WC run on Co4 La1 P4 Y1 (C2/m), non-spin-polarized finished: electronic DOS in a window of about ±0.2 eV centered on the Fermi energy = 1.216 states/eV per atom